CoAl (110) on top of Pb-ended tetragonal perovskite-type PbTiO3 (100) by r2SCAN+rVV10 (remark: the interface didn't stay intact) => metal–substrate distance 1.62 Å
Zn (0001) on top of Al2O3 (01−12) (corundum type) by r2SCAN+rVV10 => metal–substrate distance 2.49 Å
Pd (111) on top of B-type pentoxide-type Ta2O5 (100) by r2SCAN+rVV10 => metal–substrate distance 2.06 Å
Al(001) on WO3(001) (monoclinic tungsten trioxide structure) by r2SCAN+rVV10 => metal–substrate distance 1.06 Å
Nb (110) on top of Sr-ended orthorhombic perovskite-type SrZrO3 (101) by r2SCAN+rVV10 => metal–substrate distance 2.46 Å
Ru (0001) on top of zircon-type YVO4 (110) by r2SCAN+rVV10 => metal–substrate distance 1.83 Å
Al3Sc(111) on AlF3(01−12) (rhombohedral trifluoride structure) by r2SCAN+rVV10 => metal–substrate distance 1.87 Å
Pt (111) on top of C40-type TaSi2 (10−11) by r2SCAN+rVV10 => metal–substrate distance 1.62 Å
Pb (111) on top of Ca-ended orthorhombic perovskite-type CaSnO3 (010) by r2SCAN+rVV10 => metal–substrate distance 2.85 Å
Hf(0001) on NaF(001) (rock salt structure) by r2SCAN+rVV10 => metal–substrate distance 2.48 Å
TiAl (101) on top of matlockite-type LaOCl (001) by r2SCAN+rVV10 => metal–substrate distance 2.07 Å
Ni(111) on NaTaO3(120) (orthorhombic perovskite structure) by r2SCAN+rVV10 => metal–substrate distance 1.32 Å